First-principles data

1. Co2Pd6Ni (space group Fmmm), (100) slab, film thickness 7.6 Å: MACE-MPA-0 (machine-learned potential) surface energy per unit area 1.74 J/m²
2. Cu2CdGeSSe3 (space group Cm), (010) slab, film thickness 12.0 Å: AM05 (remark: doubtful: it includes the strain energy of another functional's geometry) surface energy per unit area 0.54 J/m²
3. GaAl2As3 (space group Cmc2_1), (100) slab, film thickness 12.0 Å: MACE-MPA-0 (machine-learned potential) surface energy per unit area 0.61 J/m²
4. Mo3Co3Al2 (space group R32), (10-10) slab, film thickness 10.0 Å: HSE12s (remark: doubtful: it includes the strain energy of another functional's geometry) surface energy per unit area 2.38 J/m²
5. Pt2NiCuAl6 (space group Cm), (010) slab, film thickness 6.2 Å: GAM (remark: doubtful: it includes the strain energy of another functional's geometry) surface energy per unit area 1.57 J/m²
6. LaPd4Ge2 (space group P4_2/mnm), (001) slab, film thickness 3.9 Å: WC (remark: doubtful: it includes the strain energy of another functional's geometry) surface energy per unit area 1.53 J/m²
7. Cd4ZnSe2Te3 (space group Imm2), (010) surface, 8.8 Å film: Stillinger-Weber (force field) surface energy per unit area 0.67 J/m²
8. AgAl (space group P4/nmm), (100) slab, film thickness 5.7 Å: EAM (force field) surface energy per unit area 1.07 J/m²
9. Co2Ni7 (space group P-31m), (11-20) surface, 4.2 Å film: PBEsol surface energy per unit area 2.72 J/m²
10. K2OsBr6 (space group C2/m), (110) surface, 11.7 Å film: mBEEF (remark: doubtful: it includes the strain energy of another functional's geometry) surface energy per unit area 0.08 J/m²
11. CsCo2P2 (space group I4/mmm), (101) slab, film thickness 14.1 Å: PBEsol surface energy per unit area 1.09 J/m²
12. Zr2Ti4MoN7 (space group C2/m), (001) slab, film thickness 13.5 Å: r2SCAN (remark: doubtful: it includes the strain energy of another functional's geometry) surface energy per unit area 1.95 J/m²
13. K2MgSnTe4 (space group I-42m), (100) slab, film thickness 17.1 Å: PBEsol surface energy per unit area 0.21 J/m²
14. Mn2AgAl3 (space group P4/mmm), (101) surface, 10.7 Å film: PBEsol surface energy per unit area 1.84 J/m²
15. Ti2Ni3Cu3 (space group R32), (10-10) slab, film thickness 5.9 Å: r2SCAN surface energy per unit area 2.22 J/m²
16. UPS (space group P4/nmm), (100) surface, 7.4 Å film: PBEsol+SOC surface energy per unit area 1.40 J/m²